formula  space group  functional  remark  result
La3SeO3  R-3, rhombohedral  DFT-PBEsol  -  elastic stiffness coefficient c13 52.57 GPa; elastic stiffness coefficient c33 126.9 GPa; elastic stiffness coefficient c44 49.51 GPa; Hill-averaged Poisson ratio 0.283
NbRh2Zn  I4/mmm, tetragonal  DFT-PBEsol  -  elastic stiffness coefficient c13 206.4 GPa; elastic stiffness coefficient c33 311.0 GPa; elastic stiffness coefficient c44 107.1 GPa; Hill-averaged Poisson ratio 0.341; longitudinal wave speed c_L in a polycrystal 5.691 km s⁻¹; transverse elastic wave velocity in the polycrystal 2.797 km s⁻¹
AuAlS2  R-3m, rhombohedral  DFT-PBEsol  -  elastic stiffness coefficient c13 55.61 GPa; elastic stiffness coefficient c33 352.1 GPa; elastic stiffness coefficient c44 12.70 GPa; Hill-averaged Poisson ratio 0.341; longitudinal wave speed c_L in a polycrystal 4.504 km s⁻¹; transverse elastic wave velocity in the polycrystal 2.212 km s⁻¹
Co4Pd  P-3m1, trigonal  DFT (r2SCAN)  -  elastic stiffness coefficient c13 119.2 GPa; elastic stiffness coefficient c33 366.4 GPa; elastic stiffness coefficient c44 60.76 GPa; highest spin magnetic moment among all atomic sites 2.024 μ_B; Hill-averaged Poisson ratio 0.326; longitudinal wave speed c_L in a polycrystal 5.750 km s⁻¹
Sc3Ir2Co  P-3m1, trigonal  DFT-PBEsol  -  elastic stiffness coefficient c13 110.3 GPa; elastic stiffness coefficient c33 268.3 GPa; elastic stiffness coefficient c44 63.31 GPa; highest spin magnetic moment among all atomic sites 0.465 μ_B; Hill-averaged Poisson ratio 0.316; longitudinal wave speed c_L in a polycrystal 5.005 km s⁻¹
Ti2Cu3Al  P6_3/mmc, hexagonal  DFT-PBEsol  -  elastic stiffness coefficient c13 88.82 GPa; elastic stiffness coefficient c33 245.8 GPa; elastic stiffness coefficient c44 62.38 GPa; highest spin magnetic moment among all atomic sites 0.991 μ_B; Hill-averaged Poisson ratio 0.286; longitudinal wave speed c_L in a polycrystal 6.129 km s⁻¹
Co2Pd2Ni  I4mm  DFT-PBEsol  -  elastic stiffness coefficient c13 178.4 GPa; elastic stiffness coefficient c33 287.6 GPa; elastic stiffness coefficient c44 120.9 GPa; highest spin magnetic moment among all atomic sites 1.842 μ_B; Hill-averaged Poisson ratio 0.314; longitudinal wave speed c_L in a polycrystal 5.689 km s⁻¹
SnSi5C6  R3, rhombohedral  GFN1-xTB (tight binding)  -  elastic stiffness coefficient c13 80.24 GPa; elastic stiffness coefficient c33 435.6 GPa; elastic stiffness coefficient c44 95.53 GPa; Hill-averaged Poisson ratio 0.243; calculated Vickers hardness (empirical relation) 17.98 GPa
MnRh2Al3  P4/mmm, tetragonal  DFT-PBEsol  -  elastic stiffness coefficient c13 131.3 GPa; elastic stiffness coefficient c33 248.2 GPa; elastic stiffness coefficient c44 128.0 GPa; highest spin magnetic moment among all atomic sites 1.753 μ_B; Hill-averaged Poisson ratio 0.265; longitudinal wave speed c_L in a polycrystal 6.640 km s⁻¹
Mn3Co2Pt3Ni4  P4mm, tetragonal  DFT-PBEsol  -  elastic stiffness coefficient c13 160.9 GPa; elastic stiffness coefficient c33 252.3 GPa; elastic stiffness coefficient c44 147.2 GPa; highest spin magnetic moment among all atomic sites 3.244 μ_B; Hill-averaged Poisson ratio 0.278
Hf2Fe3Sn  P63/mmc  DFT-PBEsol  -  elastic stiffness coefficient c13 111.5 GPa; elastic stiffness coefficient c33 288.8 GPa; elastic stiffness coefficient c44 61.80 GPa; highest spin magnetic moment among all atomic sites 1.645 μ_B; Hill-averaged Poisson ratio 0.288; longitudinal wave speed c_L in a polycrystal 4.946 km s⁻¹
Ti3Si5C8  P3m1, trigonal  DFT-PBEsol  -  elastic stiffness coefficient c13 105.9 GPa; elastic stiffness coefficient c33 366.1 GPa; elastic stiffness coefficient c44 40.39 GPa; Hill-averaged Poisson ratio 0.317
Co3PtNi3  P63/m  DFT-PBEsol  -  elastic stiffness coefficient c13 146.6 GPa; elastic stiffness coefficient c33 424.8 GPa; elastic stiffness coefficient c44 75.96 GPa; highest spin magnetic moment among all atomic sites 1.773 μ_B; Hill-averaged Poisson ratio 0.321; longitudinal wave speed c_L in a polycrystal 5.629 km s⁻¹
ordered In0.4Al0.6P0.8Sb0.2  R3m, rhombohedral  DFT-PBEsol  -  elastic stiffness coefficient c13 38.53 GPa; elastic stiffness coefficient c33 135.3 GPa; elastic stiffness coefficient c44 31.00 GPa; Hill-averaged Poisson ratio 0.281; calculated Vickers hardness (empirical relation) 5.380 GPa; longitudinal wave speed c_L in a polycrystal 5.522 km s⁻¹
Ca2LaBiO6  R-3, rhombohedral  DFT-PBEsol  -  elastic stiffness coefficient c13 65.81 GPa; elastic stiffness coefficient c33 152.8 GPa; elastic stiffness coefficient c44 55.59 GPa; Hill-averaged Poisson ratio 0.285
TiCoAgAl  P4mm  DFT-PBEsol  -  elastic stiffness coefficient c13 124.3 GPa; elastic stiffness coefficient c33 182.2 GPa; elastic stiffness coefficient c44 83.21 GPa; Hill-averaged Poisson ratio 0.331; longitudinal wave speed c_L in a polycrystal 5.535 km s⁻¹; transverse elastic wave velocity in the polycrystal 2.784 km s⁻¹
Fe3Co2Pd  P4/mmm, tetragonal  DFT-PBEsol  -  elastic stiffness coefficient c13 179.5 GPa; elastic stiffness coefficient c33 281.8 GPa; elastic stiffness coefficient c44 125.3 GPa; highest spin magnetic moment among all atomic sites 2.856 μ_B; Hill-averaged Poisson ratio 0.307; longitudinal wave speed c_L in a polycrystal 5.961 km s⁻¹
Rh2ZnGe  P4/mmm  DFT-PBEsol  -  elastic stiffness coefficient c13 167.0 GPa; elastic stiffness coefficient c33 261.1 GPa; elastic stiffness coefficient c44 58.61 GPa; Hill-averaged Poisson ratio 0.373; longitudinal wave speed c_L in a polycrystal 5.135 km s⁻¹; transverse elastic wave velocity in the polycrystal 2.309 km s⁻¹
LiCdPSe4  I-4  DFT-PBEsol  -  elastic stiffness coefficient c13 20.13 GPa; elastic stiffness coefficient c33 30.22 GPa; elastic stiffness coefficient c44 10.35 GPa; Hill-averaged Poisson ratio 0.340; longitudinal wave speed c_L in a polycrystal 2.805 km s⁻¹; transverse elastic wave velocity in the polycrystal 1.381 km s⁻¹
TiMnGaC  P6_3mc, hexagonal  DFT-PBEsol  -  elastic stiffness coefficient c13 77.41 GPa; elastic stiffness coefficient c33 255.1 GPa; elastic stiffness coefficient c44 126.7 GPa; highest spin magnetic moment among all atomic sites 0.800 μ_B; Hill-averaged Poisson ratio 0.209; longitudinal wave speed c_L in a polycrystal 6.549 km s⁻¹
CaTlSbCl6  P312, trigonal  DFT-PBEsol  -  elastic stiffness coefficient c13 12.29 GPa; elastic stiffness coefficient c33 14.14 GPa; elastic stiffness coefficient c44 7.51 GPa; Hill-averaged Poisson ratio 0.345; longitudinal wave speed c_L in a polycrystal 2.646 km s⁻¹; transverse elastic wave velocity in the polycrystal 1.287 km s⁻¹
BaMn3As3  P6_3/m, hexagonal  DFT (r2SCAN)  doubtful: it relaxed to a cell whose proportions differ from the given one's by over 8%  elastic stiffness coefficient c13 15.83 GPa; elastic stiffness coefficient c33 115.2 GPa; elastic stiffness coefficient c44 18.48 GPa; highest spin magnetic moment among all atomic sites 3.910 μ_B; Hill-averaged Poisson ratio 0.293; longitudinal wave speed c_L in a polycrystal 3.565 km s⁻¹
BaPbCl4  P4/mmm, tetragonal  DFT-PBEsol  -  elastic stiffness coefficient c13 25.29 GPa; elastic stiffness coefficient c33 66.21 GPa; elastic stiffness coefficient c44 8.05 GPa; Hill-averaged Poisson ratio 0.356; longitudinal wave speed c_L in a polycrystal 3.470 km s⁻¹; transverse elastic wave velocity in the polycrystal 1.642 km s⁻¹
Ti2Ir  I4/mmm, tetragonal  DFT-PBEsol  -  elastic stiffness coefficient c13 145.8 GPa; elastic stiffness coefficient c33 276.1 GPa; elastic stiffness coefficient c44 129.9 GPa; Hill-averaged Poisson ratio 0.275; longitudinal wave speed c_L in a polycrystal 5.604 km s⁻¹; transverse elastic wave velocity in the polycrystal 3.124 km s⁻¹
TiNbMo  P3m1, trigonal  DFT-PBEsol  -  elastic stiffness coefficient c13 154.7 GPa; elastic stiffness coefficient c33 226.5 GPa; elastic stiffness coefficient c44 70.32 GPa; Hill-averaged Poisson ratio 0.384; longitudinal wave speed c_L in a polycrystal 5.529 km s⁻¹; transverse elastic wave velocity in the polycrystal 2.399 km s⁻¹
CoNi2Al2  R-3m, rhombohedral  DFT-PBEsol  -  elastic stiffness coefficient c13 103.8 GPa; elastic stiffness coefficient c33 374.6 GPa; elastic stiffness coefficient c44 69.28 GPa; highest spin magnetic moment among all atomic sites 0.400 μ_B; Hill-averaged Poisson ratio 0.305; longitudinal wave speed c_L in a polycrystal 6.326 km s⁻¹
BaMgS2O8  R-3, rhombohedral  DFT-PBEsol  -  elastic stiffness coefficient c13 37.52 GPa; elastic stiffness coefficient c33 66.09 GPa; elastic stiffness coefficient c44 39.51 GPa; Hill-averaged Poisson ratio 0.239
Li2PdI6  P-31m, trigonal  rVV10  -  elastic stiffness coefficient c13 8.10 GPa; elastic stiffness coefficient c33 23.18 GPa; elastic stiffness coefficient c44 0.44 GPa; Hill-averaged Poisson ratio 0.385
Cd4ZnSeTe4  I-4m2  DFT-PBEsol  -  elastic stiffness coefficient c13 38.35 GPa; elastic stiffness coefficient c33 57.27 GPa; elastic stiffness coefficient c44 21.35 GPa; Hill-averaged Poisson ratio 0.343; longitudinal wave speed c_L in a polycrystal 3.368 km s⁻¹; transverse elastic wave velocity in the polycrystal 1.646 km s⁻¹
Cd4ZnTe5  I-4  DFT-PBEsol  -  elastic stiffness coefficient c13 36.55 GPa; elastic stiffness coefficient c33 56.12 GPa; elastic stiffness coefficient c44 21.79 GPa; Hill-averaged Poisson ratio 0.337; longitudinal wave speed c_L in a polycrystal 3.309 km s⁻¹; transverse elastic wave velocity in the polycrystal 1.641 km s⁻¹
Sc2NiGa  P4/mmm, tetragonal  DFT-PBEsol  -  elastic stiffness coefficient c13 84.70 GPa; elastic stiffness coefficient c33 123.5 GPa; elastic stiffness coefficient c44 60.89 GPa; Hill-averaged Poisson ratio 0.304; longitudinal wave speed c_L in a polycrystal 5.450 km s⁻¹; transverse elastic wave velocity in the polycrystal 2.890 km s⁻¹
Ba2NiCu  R3m, rhombohedral  DFT-PBEsol  -  elastic stiffness coefficient c13 7.08 GPa; elastic stiffness coefficient c33 25.02 GPa; elastic stiffness coefficient c44 2.76 GPa; Hill-averaged Poisson ratio 0.327; longitudinal wave speed c_L in a polycrystal 2.350 km s⁻¹; transverse elastic wave velocity in the polycrystal 1.192 km s⁻¹